Simulation summary

O vacancy near the amorphous La2O3/amorphous HfO2 interface, 0.5 Å into the amorphous La2O3 from interface 1, at a site bonded to 1 Hf + 3 La / r2SCAN (remark: one site in one model; a lower structure may be missing; the same calculation in HSE06 missed its lab check) / ε(+2/+1) − E_VBM, a-La2O3 2.66 eV
oxygen vacancy with incorporated sulfur near the interface between amorphous La2O3 and the amorphous SiO2 beneath it, 0.5 Å into the amorphous La2O3 from interface 1 / HSE06 (remark: one site in one model; a metastable level; includes a wider rearrangement of the stack; this method missed its lab check) / ε(+2/+1) − E_VBM, a-La2O3 2.49 eV